Calculated properties

hydrogenated amorphous silicon carbonitride (SiCN:H) with 39% H (modelled as Si36N22C28H54), reaction Si-C + CH3OH → Si-OCH3 + H-C of one molecule with one Si-C bond, at one 1.89 Å bond picked for a low product, with the attacked Si bonded to 1 H, 1 N and 2 C, and the leaving C to 1 H and 3 Si at angles of 90°, 110° and 146° to the bond, before the molecule comes / r²SCAN+rVV10 (remark: the glass is a bond-switching model) / q_Bader(attacked Si): 2.83 e / Bader charge of the leaving carbon: -2.11 e
porous carbon-doped oxide (SiCOH) with a methyl-to-silicon ratio of 2:3 (Si₂₇C₁₈O₄₅H₅₄ supercell), reaction Si-CH3 + HF → Si-F + CH4 of one molecule with one Si-CH3 bond, at one 1.84 Å bond picked for a low transition state, with the attacked Si bonded to O at 1.62, O at 1.62, O at 1.63 and C at 1.84 Å, and the leaving C to H at 1.09, H at 1.10, H at 1.10 and Si at 1.84 Å at angles of 110°, 111° and 111° to the bond, before the molecule comes / r²SCAN+rVV10 (remark: the glass is a bond-switching model) / q_Bader(attacked Si): 3.15 e / Bader charge of the leaving carbon: -0.72 e